Computed values

Q: What does PET-OMat-S (machine-learned potential) give for Co2Ag (space group P-3m1)?
A: The frequency of the lowest Γ-point optical mode (negative values denote imaginary frequencies) is 71.33 1/cm.